Calculated properties

| formula | theory | remark | relative energy of substitutional O, referenced to the most stable O state there [eV] | energy of O in the interstitial position above its ground-state configuration there [eV] |
|---|---|---|---|---|
| O migration along the Σ5 (210)[001] symmetric tilt grain boundary in fcc Ag | RPBE | the same calculation in r2SCAN missed its lab check | 0.08 | 0.00 |